formula, case, method, remark, result
Cl-terminated (-111) surface of monoclinic HfO2 with 9.2 Cl atoms per nm², "ligand transfer Cl* + Zn(CH3)2 → CH3* + ZnCl(CH3), which hands CH3 to a top Hf atom (originally bonded to 4 O and 3 Cl), 1.31 nm² supercell", transition-state theory on r2SCAN+rVV10, this method missed its lab check on barriers; includes the strain of a crowded layer; the products lie above the transition state, "log10 r (r in s⁻¹ per free site) from the gas phase at 1 Torr, 150 °C -6.5; log10 r (r in s⁻¹ per free site) from the gas phase at 1 Torr, 250 °C -5.2; log10 r (r in s⁻¹ per free site) from the gas phase at 1 Torr, 350 °C -4.2; log10 of the first-order rate constant in s⁻¹ for reaction of the adsorbed reactant at 150 °C 0.4; log10 of the first-order rate constant in s⁻¹ for reaction of the adsorbed reactant at 250 °C 2.5; log10 of the first-order rate constant in s⁻¹ for reaction of the adsorbed reactant at 350 °C 3.9"
OH-terminated Si(111) (one OH per top-layer Si), "etch step (*Si)3Si(OH) + H2O(g) → (*Si)2Si(OH)2 + *SiH (H2O breaking the Si-Si back bond), cell area 1.15 nm²", transition-state theory on r2SCAN+rVV10, this method missed its lab check on barriers, log₁₀ of the barrier-crossing rate (s⁻¹ per free site) from the gas phase at 250 °C and 1 Torr -8.4; log₁₀ of the barrier-crossing rate (s⁻¹ per free site) from the gas phase at 600 °C and 1 Torr -4.4; base-10 logarithm of the first-order rate constant in s⁻¹ for reaction of the adsorbed reactant at 25 °C -17.1; base-10 logarithm of the first-order rate constant in s⁻¹ for reaction of the adsorbed reactant at 250 °C -4.4; base-10 logarithm of the first-order rate constant in s⁻¹ for reaction of the adsorbed reactant at 600 °C 2.4
"bare Ge(001)-(2×1) surface, biaxial strain −1.5%", "reaction SiH3CH3(g) → SiH2CH3* + H* (dissociative adsorption) at the two atoms of one dimer (bare Ge and bare Ge), 2.48 nm² supercell", transition-state theory on rev-vdW-DF2//r2SCAN+rVV10, r2SCAN+rVV10 missed its lab check on barriers, "log10 r (r in s⁻¹ per free site), from the gas phase at 1 Torr and 300 °C -1.6; log10 r (r in s⁻¹ per free site), from the gas phase at 1 Torr and 400 °C -1.1; log10 r (r in s⁻¹ per free site), from the gas phase at 1 Torr and 500 °C -0.6; log₁₀ of the first-order rate constant for reaction from the adsorbed state, in s⁻¹, at 300 °C 5.8; log₁₀ of the first-order rate constant for reaction from the adsorbed state, in s⁻¹, at 400 °C 6.8; log₁₀ of the first-order rate constant for reaction from the adsorbed state, in s⁻¹, at 500 °C 7.5"
β-Si3N4(0001) with 6.0 Si-H and 6.0 NH per nm², "etch step (*N)2(*NH)SiH + HCl(g) → (*N)2(*NH)SiCl + H2(g) (HCl replacing H), 1.50 nm² cell", transition-state theory on RPBE//r2SCAN+rVV10, r2SCAN+rVV10 missed its lab check on barriers, log₁₀ of the barrier-crossing rate (s⁻¹ per free site) from the gas phase at 25 °C and 1 Torr -23.4; log₁₀ of the barrier-crossing rate (s⁻¹ per free site) from the gas phase at 250 °C and 1 Torr -12.1; log₁₀ of the barrier-crossing rate (s⁻¹ per free site) from the gas phase at 600 °C and 1 Torr -6.0
α-cristobalite SiO2(101) with 4.9 single silanols per nm², "reaction O-AlEt2* + H → O-AlEt* + C2H6 (ligand's removal by a hydrogen atom; following O-H* + AlEt3 → O-AlEt2* + C2H6; the grafted Al is bonded to one O and one OH of the surface), 1.63 nm² cell", transition-state theory on rev-vdW-DF2//r2SCAN+rVV10, not checked against measurements, log10 of the barrier-crossing rate in s⁻¹ per vacant site from the gas phase at 100 °C and 1 Torr -3.1; log10 of the barrier-crossing rate in s⁻¹ per vacant site from the gas phase at 200 °C and 1 Torr -1.2; log10 of the barrier-crossing rate in s⁻¹ per vacant site from the gas phase at 300 °C and 1 Torr 0.0; log10 of the barrier-crossing rate in s⁻¹ per vacant site from the gas phase at 400 °C and 1 Torr 0.9
clean SnO2(110) (rutile), "ligand transfer O* + CF4 → O-CF3* + F*, which hands F to a top Sn atom (originally bonded to 5 O), 1.29 nm² supercell", transition-state theory on RPBE//r2SCAN+rVV10, not checked against measurements; sensitive to the slab's thickness, "log10 r (r in s⁻¹ per free site) from the gas phase at 1 Torr, 150 °C -24.1; log10 r (r in s⁻¹ per free site) from the gas phase at 1 Torr, 250 °C -19.0; log10 r (r in s⁻¹ per free site) from the gas phase at 1 Torr, 350 °C -15.6"
H-covered InN(000-1), "reaction Al(CH3)3(g) + H* → Al(CH3)2* + CH4(g) (exchange with a surface group; the molecule's C atom bonds to the surface group's H atom, and the rest of the molecule stays on the surface) at a surface N atom, H on three top atoms in four, 1.30 nm² cell", transition-state theory on RPBE//r2SCAN+rVV10, not checked against measurements, "log10 r (r in s⁻¹ per free site), from the gas phase at 1 Torr and 550 °C -1.9; log10 r (r in s⁻¹ per free site), from the gas phase at 1 Torr and 700 °C -1.5; log₁₀ of the first-order rate constant for reaction from the adsorbed state, in s⁻¹, at 400 °C 4.4; log₁₀ of the first-order rate constant for reaction from the adsorbed state, in s⁻¹, at 550 °C 6.2; log₁₀ of the first-order rate constant for reaction from the adsorbed state, in s⁻¹, at 700 °C 7.4"
clean GaAs (110), "reaction Ga(CH3)3(g) → Ga(CH3)2* + CH3* (dissociative adsorption; Ga(CH3)2 goes to the Bi atom and CH3 to the Ga atom) at two bonded surface atoms (bare Ga and bare Bi), 1.35 nm² supercell", transition-state theory on HSE06-D3(BJ)//r2SCAN+rVV10, r2SCAN+rVV10 missed its lab check on barriers; a barrierless path may exist, "log10 r (r in s⁻¹ per free site), from the gas phase at 1 Torr and 400 °C 3.0; log10 r (r in s⁻¹ per free site), from the gas phase at 1 Torr and 550 °C 2.5; log10 r (r in s⁻¹ per free site), from the gas phase at 1 Torr and 700 °C 2.1; log₁₀ of the first-order rate constant for reaction from the adsorbed state, in s⁻¹, at 400 °C 11.3; log₁₀ of the first-order rate constant for reaction from the adsorbed state, in s⁻¹, at 550 °C 11.6; log₁₀ of the first-order rate constant for reaction from the adsorbed state, in s⁻¹, at 700 °C 11.7"
hydroxylated α-Al2O3(0001) with 15.3 bridging OH per nm², "reaction O-H* + PCl3 → O-PCl2* + HCl (first ligand exchange), cell area 1.37 nm²", transition-state theory on HSE06-D3(BJ)//r2SCAN+rVV10, r2SCAN+rVV10 missed its lab check on barriers, log10 of the barrier-crossing rate in s⁻¹ per vacant site from the gas phase at 100 °C and 1 Torr -0.7; log10 of the barrier-crossing rate in s⁻¹ per vacant site from the gas phase at 200 °C and 1 Torr -0.2; log10 of the barrier-crossing rate in s⁻¹ per vacant site from the gas phase at 300 °C and 1 Torr 0.1; log10 of the barrier-crossing rate in s⁻¹ per vacant site from the gas phase at 400 °C and 1 Torr 0.4; log10 of the first-order rate constant in s⁻¹ for barrier crossing from the adsorbed state at 100 °C 2.2; log10 of the first-order rate constant in s⁻¹ for barrier crossing from the adsorbed state at 200 °C 4.5
unpassivated TiN(100) surface, "reaction H2O → OH* + H* (dissociative adsorption), 1.16 nm² supercell", transition-state theory on rev-vdW-DF2//r2SCAN+rVV10, r2SCAN+rVV10 missed its lab check on barriers; its electronic state is in doubt, "log10 r (r in s⁻¹ per free site), from the gas phase at 1 Torr and 200 °C 4.7; log10 r (r in s⁻¹ per free site), from the gas phase at 1 Torr and 300 °C 4.3; log10 r (r in s⁻¹ per free site), from the gas phase at 1 Torr and 400 °C 4.0; log₁₀ of the first-order rate constant for reaction from the adsorbed state, in s⁻¹, at 100 °C 8.2; log₁₀ of the first-order rate constant for reaction from the adsorbed state, in s⁻¹, at 200 °C 9.0; log₁₀ of the first-order rate constant for reaction from the adsorbed state, in s⁻¹, at 300 °C 9.5"
(10-10) face of AlN with one F adsorbed on each topmost Al site and one H on each topmost N site, "etch step *NH + HCl(g) → Cl (on 1 Al) + *NH-H (HCl splitting its H-Cl bond), cell area 0.93 nm²", transition-state theory on rev-vdW-DF2//r2SCAN+rVV10, not checked against measurements, log₁₀ of the barrier-crossing rate (s⁻¹ per free site) from the gas phase at 25 °C and 1 Torr -28.7; log₁₀ of the barrier-crossing rate (s⁻¹ per free site) from the gas phase at 250 °C and 1 Torr -15.5; log₁₀ of the barrier-crossing rate (s⁻¹ per free site) from the gas phase at 600 °C and 1 Torr -8.5; base-10 logarithm of the first-order rate constant in s⁻¹ for reaction of the adsorbed reactant at 25 °C -25.1; base-10 logarithm of the first-order rate constant in s⁻¹ for reaction of the adsorbed reactant at 250 °C -9.6; base-10 logarithm of the first-order rate constant in s⁻¹ for reaction of the adsorbed reactant at 600 °C -1.4
monoclinic ZrO2(-111) ALD starting surface with 4.5 bridging hydroxyls (OH) per nm², "reaction O-Zr(C5H5)(NMe2)2* + O3 → O-Zr(C5H5)(NMe2)(NMeCH2-OOOH)* (oxidant's insertion; following O-H* + ZrCp(NMe2)3 → O-Zr(C5H5)(NMe2)2* + HNMe2; the grafted Zr is bonded to two O of the surface), 1.33 nm² supercell", transition-state theory on HSE06-D3(BJ)//r2SCAN+rVV10, not checked against measurements; a barrierless path may exist; a lower path may exist; a spin crossing wasn't calculated; one determinant describes ozone poorly; other bonds change too, "log10 r (r in s⁻¹ per free site), from the gas phase at 1 Torr and 200 °C 1.2; log10 r (r in s⁻¹ per free site), from the gas phase at 1 Torr and 300 °C 1.2; log10 r (r in s⁻¹ per free site), from the gas phase at 1 Torr and 400 °C 1.3"
(100)-oriented Si0.5Ge0.5 with a 2×1 surface whose dimer atoms each carry one H, "etch step (*Ge)2(*SiH)Ge• + SF6(g) → (*Ge)2(*SiH)GeF + SF5(g) (the dangling bond taking F from SF6), cell area 1.22 nm²", transition-state theory on HSE06-D3(BJ)//r2SCAN+rVV10, this method missed its lab check on barriers; one random arrangement of the alloy; semilocal DFT tends to lower or remove radicals' barriers, log₁₀ of the barrier-crossing rate (s⁻¹ per free site) from the gas phase at 25 °C and 1 Torr -3.4; log₁₀ of the barrier-crossing rate (s⁻¹ per free site) from the gas phase at 250 °C and 1 Torr -0.3; log₁₀ of the barrier-crossing rate (s⁻¹ per free site) from the gas phase at 600 °C and 1 Torr 1.6; base-10 logarithm of the first-order rate constant in s⁻¹ for reaction of the adsorbed reactant at 25 °C 3.2; base-10 logarithm of the first-order rate constant in s⁻¹ for reaction of the adsorbed reactant at 250 °C 7.7; base-10 logarithm of the first-order rate constant in s⁻¹ for reaction of the adsorbed reactant at 600 °C 10.1
Cl-covered Ge(001)-2×1, "reaction GeH4(g) + Cl* → GeH3* + HCl(g) (exchange with a surface group; the two bonds swap partners) at a surface Sn atom next to Ge, 2.56 nm² cell", transition-state theory on rev-vdW-DF2//r2SCAN+rVV10, not checked against measurements, "log10 r (r in s⁻¹ per free site), from the gas phase at 1 Torr and 300 °C -7.6; log10 r (r in s⁻¹ per free site), from the gas phase at 1 Torr and 400 °C -6.0; log10 r (r in s⁻¹ per free site), from the gas phase at 1 Torr and 500 °C -4.8"
GaF3(01-12) with a single extra GaF3 formula unit, "ligand transfer F* + SiCl4 → Cl* + SiFCl3, which hands Cl to the added Ga atom (originally bonded to 6 F), 2.01 nm² supercell", transition-state theory on ωB97M-V//r2SCAN+rVV10, r2SCAN+rVV10 missed its lab check on barriers; the barrier may be largely the molecule's release from another site, "log10 r (r in s⁻¹ per free site) from the gas phase at 1 Torr, 150 °C -0.2; log10 r (r in s⁻¹ per free site) from the gas phase at 1 Torr, 250 °C 0.1; log10 r (r in s⁻¹ per free site) from the gas phase at 1 Torr, 350 °C 0.3; log10 of the first-order rate constant in s⁻¹ for reaction of the adsorbed reactant at 150 °C 4.1; log10 of the first-order rate constant in s⁻¹ for reaction of the adsorbed reactant at 250 °C 5.7; log10 of the first-order rate constant in s⁻¹ for reaction of the adsorbed reactant at 350 °C 6.8"
bare hexagonal La2O3(0001), "etch step CH2F2(g) → CH2F (on 1 La and 1 O) + F (on 3 La), with the surface's La-O formed (CH2F2 breaking its C-F bond), 1.20 nm² cell", transition-state theory on rev-vdW-DF2//r2SCAN+rVV10, not checked against measurements; a lower path may exist, log₁₀ of the barrier-crossing rate (s⁻¹ per free site) from the gas phase at 25 °C and 1 Torr -24.7; log₁₀ of the barrier-crossing rate (s⁻¹ per free site) from the gas phase at 250 °C and 1 Torr -13.1; log₁₀ of the barrier-crossing rate (s⁻¹ per free site) from the gas phase at 600 °C and 1 Torr -6.8; base-10 logarithm of the first-order rate constant in s⁻¹ for reaction of the adsorbed reactant at 25 °C -18.5; base-10 logarithm of the first-order rate constant in s⁻¹ for reaction of the adsorbed reactant at 250 °C -5.0; base-10 logarithm of the first-order rate constant in s⁻¹ for reaction of the adsorbed reactant at 600 °C 2.2
β-phase ZrF4(100) with a single added ZrF4 unit, "ligand transfer F* + HI → I* + HF, which hands I to the added Zr atom (originally bonded to 6 F), 1.54 nm² supercell", transition-state theory on ωB97M-V//r2SCAN+rVV10, r2SCAN+rVV10 missed its lab check on barriers; the products lie above the transition state, "log10 r (r in s⁻¹ per free site) from the gas phase at 1 Torr, 150 °C -0.5; log10 r (r in s⁻¹ per free site) from the gas phase at 1 Torr, 250 °C 0.0; log10 r (r in s⁻¹ per free site) from the gas phase at 1 Torr, 350 °C 0.3; log10 of the first-order rate constant in s⁻¹ for reaction of the adsorbed reactant at 150 °C 6.7; log10 of the first-order rate constant in s⁻¹ for reaction of the adsorbed reactant at 250 °C 7.7; log10 of the first-order rate constant in s⁻¹ for reaction of the adsorbed reactant at 350 °C 8.4"
"amorphous Si2N2O terminated with 1.7 NH2, 3.4 OH and 3.4 NH groups per nm²", "etch step (*O)SiF3 + HF(g) → *OH + SiF4(g) (HF breaking the last Si-O back bond, with a neighbouring group of the surface as the proton's relay; once the site has reacted with 2 HF; the site also has a dative bond to *NH2), Si centre, initial d(Si–F) = 1.64, 1.64, 1.67 Å, d(Si–N) = 1.74 Å, d(Si–O) = 1.77 Å, breaking the bond initially 1.77 Å long, 1.18 nm² cell", transition-state theory on r2SCAN+rVV10, "this method missed its lab check on barriers; a higher saddle may lie on the way; its edge-sharing tetrahedra may be unusually reactive; one patch of a glass that a learned potential made; one site of one small amorphous model; other bonds change too; the reference surface relaxed to a lower form; the surface is metastable, as it has a lower form", log₁₀ of the barrier-crossing rate (s⁻¹ per free site) from the gas phase at 250 °C and 1 Torr -2.9; log₁₀ of the barrier-crossing rate (s⁻¹ per free site) from the gas phase at 600 °C and 1 Torr -0.8; base-10 logarithm of the first-order rate constant in s⁻¹ for reaction of the adsorbed reactant at 25 °C -10.6; base-10 logarithm of the first-order rate constant in s⁻¹ for reaction of the adsorbed reactant at 250 °C -0.8; base-10 logarithm of the first-order rate constant in s⁻¹ for reaction of the adsorbed reactant at 600 °C 4.4
non-crystalline InGaZnO4 bearing 6.9 surface OH groups per nm², "reaction O-SiMe2(NMe2)* + H2O → O-SiMe2(OH)* + HNMe2 (co-reactant's ligand exchange; following O-H* + SiMe2(NMe2)2 → O-SiMe2(NMe2)* + HNMe2; the grafted Si is bonded to one O of the surface), cell area 1.16 nm²", transition-state theory on r2SCAN+rVV10, this method missed its lab check on barriers; a higher saddle may lie on the way; one patch of a glass that a learned potential made, "log10 of the barrier-crossing rate in s⁻¹ per vacant site from the gas phase at 100 °C and 1 Torr -0.8; log10 of the barrier-crossing rate in s⁻¹ per vacant site from the gas phase at 200 °C and 1 Torr -0.4; log10 of the barrier-crossing rate in s⁻¹ per vacant site from the gas phase at 300 °C and 1 Torr -0.1; log10 of the barrier-crossing rate in s⁻¹ per vacant site from the gas phase at 400 °C and 1 Torr 0.2; log k (k in s⁻¹) for crossing the barrier from an intermediate, 100 °C 0.1; log k (k in s⁻¹) for crossing the barrier from an intermediate, 200 °C 2.7"
clean InSb (110), "reaction SiH4(g) → SiH3* + H* (dissociative adsorption; SiH3 goes to the Sb atom and H to the In atom) at two bonded surface atoms (bare In and bare Sb), 1.80 nm² supercell", transition-state theory on HSE06-D3(BJ)//r2SCAN+rVV10, r2SCAN+rVV10 missed its lab check on barriers, "log10 r (r in s⁻¹ per free site), from the gas phase at 1 Torr and 300 °C -5.2; log10 r (r in s⁻¹ per free site), from the gas phase at 1 Torr and 400 °C -3.9; log10 r (r in s⁻¹ per free site), from the gas phase at 1 Torr and 500 °C -3.0; log₁₀ of the first-order rate constant for reaction from the adsorbed state, in s⁻¹, at 300 °C 0.6; log₁₀ of the first-order rate constant for reaction from the adsorbed state, in s⁻¹, at 400 °C 2.2; log₁₀ of the first-order rate constant for reaction from the adsorbed state, in s⁻¹, at 500 °C 3.4"
clean GaAs (110), "reaction PH3(g) → PH2* + H* (dissociative adsorption; PH2 goes to the Ga atom and H to the Sb atom) at two bonded surface atoms (bare Ga and bare Sb), 1.35 nm² supercell", transition-state theory on ωB97M-V//r2SCAN+rVV10, r2SCAN+rVV10 missed its lab check on barriers, "log10 r (r in s⁻¹ per free site), from the gas phase at 1 Torr and 400 °C -4.6; log10 r (r in s⁻¹ per free site), from the gas phase at 1 Torr and 550 °C -3.2; log10 r (r in s⁻¹ per free site), from the gas phase at 1 Torr and 700 °C -2.2; log₁₀ of the first-order rate constant for reaction from the adsorbed state, in s⁻¹, at 400 °C 0.3; log₁₀ of the first-order rate constant for reaction from the adsorbed state, in s⁻¹, at 550 °C 2.6; log₁₀ of the first-order rate constant for reaction from the adsorbed state, in s⁻¹, at 700 °C 4.2"
clean GaN (10-10), "reaction C3H8(g) → CH(CH3)2* + H* (dissociative adsorption; CH(CH3)2 goes to the Ga atom and H to the N atom) at two top atoms that face each other across a trough (bare Ga and bare N), 1.32 nm² supercell", transition-state theory on ωB97M-V//r2SCAN+rVV10, r2SCAN+rVV10 missed its lab check on barriers, "log10 r (r in s⁻¹ per free site), from the gas phase at 1 Torr and 700 °C -0.5; log10 r (r in s⁻¹ per free site), from the gas phase at 1 Torr and 900 °C 0.0; log10 r (r in s⁻¹ per free site), from the gas phase at 1 Torr and 1100 °C 0.3; log₁₀ of the first-order rate constant for reaction from the adsorbed state, in s⁻¹, at 700 °C 7.7; log₁₀ of the first-order rate constant for reaction from the adsorbed state, in s⁻¹, at 900 °C 8.4; log₁₀ of the first-order rate constant for reaction from the adsorbed state, in s⁻¹, at 1100 °C 9.0"
otherwise clean (110)-oriented AlAs surface, "reaction H2(g) + CH3* → H* + CH4(g) (exchange with a surface group; the molecule's H atom bonds to the surface group's C atom, and the rest of the molecule stays on the surface) at a surface Al atom, H* on an As next to the site, 1.36 nm² cell", transition-state theory on HSE06-D3(BJ)//r2SCAN+rVV10, not checked against measurements, "log10 r (r in s⁻¹ per free site), from the gas phase at 1 Torr and 400 °C -4.5; log10 r (r in s⁻¹ per free site), from the gas phase at 1 Torr and 550 °C -3.1; log10 r (r in s⁻¹ per free site), from the gas phase at 1 Torr and 700 °C -2.1"
clean GaAs (110), "reaction NH2N(CH3)2(g) → NH2* + N(CH3)2* (dissociative adsorption; NH2 goes to the As atom and N(CH3)2 to the Ga atom) at two bonded surface atoms (bare Ga and bare As), 1.35 nm² supercell", transition-state theory on rev-vdW-DF2//r2SCAN+rVV10, r2SCAN+rVV10 missed its lab check on barriers; a spin crossing wasn't calculated, "log10 r (r in s⁻¹ per free site), from the gas phase at 1 Torr and 400 °C 0.0; log10 r (r in s⁻¹ per free site), from the gas phase at 1 Torr and 550 °C 0.3; log10 r (r in s⁻¹ per free site), from the gas phase at 1 Torr and 700 °C 0.5; log₁₀ of the first-order rate constant for reaction from the adsorbed state, in s⁻¹, at 400 °C 4.0; log₁₀ of the first-order rate constant for reaction from the adsorbed state, in s⁻¹, at 550 °C 5.7; log₁₀ of the first-order rate constant for reaction from the adsorbed state, in s⁻¹, at 700 °C 7.0"
tetragonal SrTiO3(001) exposing a bare SrO surface plane, "etch step CF4(g) → CF3 (on 1 O and 1 Sr) + F (on 4 Sr and 1 Ti), with the surface's Ti-O, Sr-O and Sr-O parted (CF4 breaking its C-F bond), 1.21 nm² supercell", transition-state theory on HSE06-D3(BJ)//r2SCAN+rVV10, not checked against measurements, "log10 r (r in s⁻¹ per free site) from the gas phase at 1 Torr, 25 °C -23.5; log10 r (r in s⁻¹ per free site) from the gas phase at 1 Torr, 250 °C -12.4; log10 r (r in s⁻¹ per free site) from the gas phase at 1 Torr, 600 °C -6.2; log10 of the first-order rate constant in s⁻¹ for reaction of the adsorbed reactant at 25 °C -17.1; log10 of the first-order rate constant in s⁻¹ for reaction of the adsorbed reactant at 250 °C -4.6; log10 of the first-order rate constant in s⁻¹ for reaction of the adsorbed reactant at 600 °C 2.2"